Compound	Symmetry	System	Theory	Remark	Δγ per 1% of sites (dilute random solution estimate) [mJ/m²]
Ir	Fm-3m, no. 225	Bi on Ir's site at the intrinsic stacking fault on (111)	r2SCAN	this method missed its lab check	-20.4
silver (Ag)	Fm3̄m	Si_Ag at the (111) intrinsic stacking fault	r²SCAN (VASP)	this method missed its lab check	-2.0
Al	Fm-3m	Li on Al's site at the coherent twin boundary on (111)	r²SCAN (VASP)	this method missed its lab check; no larger than its uncertainty	-0.1
Pt	Fm-3m	Sc on Pt's site at the intrinsic stacking fault on (111)	r2SCAN	this method missed its lab check	-9.8
rhenium (Re)	P6₃/mmc	Ni solute atom at an Re lattice site near the I2 SF on (0001)	r2SCAN	this method missed its lab check	13.0
Rh	Fm-3m	Ge on Rh's site at the intrinsic stacking fault on (111)	r2SCAN	this method missed its lab check	-8.0
Ru	Fm-3m	Mn on Ru's site at the coherent twin boundary on (111)	r2SCAN	this method missed its lab check	-0.4
copper (Cu)	Fm3̄m	substitutional Ca on the Cu site at the (111) extrinsic stacking fault	r2SCAN	this method missed its lab check	-4.9